Computed values

At the HSE06 on r2SCAN geometries level, an In atom (bonded to 5 O; to 6 O without the defect; 3.70 Å from the defect) at interstitial H (charge +1; as a hydroxyl; nearest metals Zn at 2.3 Å, Zn at 2.4 Å, Ga at 2.5 Å, In at 2.9 Å and In at 2.9 Å) in a-InGaZnO (In:Ga:Zn = 2:1:3) (remark: such values missed their lab check, which had only other elements; a learned potential made the glass) shows a quadrupole coupling C_Q of ¹¹⁵In of 245 MHz.
According to LAK on r2SCAN geometries, an In atom (bonded to 6 O at 2.10 to 2.44 Å) in a-InGaZnO (In:Ga:Zn = 2:1:1) (quenched structure 4, no defects) (remark: such values missed their lab check, which had only other elements; a learned potential made the glass) has a quadrupole coupling C_Q of ¹¹⁵In of -177 MHz.